amorphous InGaZnO4 (cooled at 270 K/ps), Ga atom (bonded to 4 O; 3.66 Å from the defect) at interstitial H (charge +1; as a hydroxyl; nearest metals Zn at 2.6 Å, In at 2.6 Å, In at 2.7 Å, Ga at 3.4 Å and Ga at 3.4 Å)
functional: HSE06 on r²SCAN geometries
remark: such values missed their lab check; a learned potential made the glass
quadrupole coupling C_Q of ⁷¹Ga: 18.9 MHz